Calculated properties

[RPA, on RPBE's structures] YZr₂N₃ (space group No. 139), (0 0 1) surface plane: CO adsorption energy E_ads calculated within the random-phase approximation (RPA) = -0.74 eV
[RPA, on RPBE's structures] TbPt₂CuGa₂ (space group No. 65), (0 0 1) surface plane, sites: 2: CO adsorption energy E_ads calculated within the random-phase approximation (RPA) = -1.23 eV
[RPA, on RPBE's structures] Ni2GaGe3 (space group C2221), (110) surface: CO adsorption energy E_ads calculated within the random-phase approximation (RPA) = -1.08 eV
[RPA, on RPBE's structures] Y₂Ru₂Si (space group No. 71), (1 1 2) surface plane, sites: 2: CO adsorption energy E_ads calculated within the random-phase approximation (RPA) = -2.09 eV